Task: estimate the r²SCAN+rVV10 result for Ta4Te4V (Pbam, No. 55).
Answer: shortest V–V distance 2.40 Å, shortest Ta–V distance 2.65 Å and shortest Ta–Te distance 2.84 Å

Q: What does r²SCAN give for AuRu2Ta (P4/mmm, No. 123)?
A: The volume-normalised absorption cross-section of a small spherical particle in water over 400–700 nm is 6.8 μm²/μm³ and the volume-normalised absorption cross-section of a small spherical particle in water over 700–1350 nm is 3.4 μm²/μm³.

Task: estimate the r²SCAN result for SrPdNpO6 (P-31c).
Answer: E_hull 48 meV per atom, cohesive energy (E_coh) 5.32 eV/atom, density 6.51 g/cm³ and ΔE_f with SOC -2.322 eV/atom

Task: estimate the r²SCAN result for SrPdAuZn (R3m).
Answer: V_zz(Sr) -5.91 ×10²¹ V/m², Sr quadrupolar asymmetry parameter η_Q 0.00, Sr NQCC (absolute value) 43.6 MHz, frequency of the uppermost Sr NQR line 7.26 MHz, V_zz(Pd) 6.17 ×10²¹ V/m² and Pd quadrupolar asymmetry parameter η_Q 0.00

Q: What does r²SCAN give for AsNdOZn (P4/nmm, No. 129)?
A: The incompressibility is 79 GPa.

Task: estimate the r²SCAN+rVV10 result for C6H18Cl4CoN2 (P-1).
Answer: m*_DOS (electrons) 15 m0, effective density of states in the conduction band at 300 K 1.5e+21 cm^-3, energy distance to the next-lowest conduction band with the same spin orientation 0.00 eV, separation between E_c↑ and E_c↓ 2.18 eV, hole DOS mass m_dh 14 m0 and VB effective density of states at 300 K 1.3e+21 cm^-3

Task: estimate the r²SCAN+rVV10 result for C15H12N10O2 (P-1).
Answer: shortest H–O distance 0.97 Å, shortest H–N distance 1.04 Å, shortest C–H distance 1.08 Å, shortest C–O distance 1.23 Å and shortest C–N distance 1.32 Å

Task: estimate the r²SCAN result for GaNi2Y2 (Cmmm, No. 65).
Answer: real permittivity ε′ at 633 nm -5.7 and optical dielectric constant (imaginary part, 633 nm) 18